DFT results

compound  symmetry  functional  result
Sr4Ti3MoO12  No. 12  r2SCAN+U  total magnetic moment per atom 0.00 μ_B/atom
Mg2Pd3Bi2  No. 160  r2SCAN meta-GGA  4d-projected electron count per Pd site in the occupied bands 9.5; occupied Pd 4d band centre relative to E_F -3.18 eV; 6s-projected electron count per Bi site in the occupied bands 1.8; occupied Bi 6s band centre relative to E_F -11.34 eV; 6p-projected electron count per Bi site in the occupied bands 3.8; occupied Bi 6p band centre relative to E_F -3.51 eV